| Crystal | Space group | Case | Functional | Result |
|---|---|---|---|---|
| paraelectric lithium niobate | - | at 4 GPa | DFT-PBEsol | electron effective mass m* 0.59 m_e |
| LaLuO₂S | P3m1 | +1.5% biaxial strain parallel to (0001), zero out-of-plane strain | DFT-PBE | average distance from each atom to its closest neighbor 2.251 Å; first-shell O bond distance (max.) 2.384 Å |
| CaO₆SrTi₂ | P4/mmm | - | DFT-PBE | calculated band-gap energy 1.83 eV |
| In2PSb | R-3m | - | PET-OMat-S (machine-learned potential) | cell volume per atom 25.1 Å³ per atom |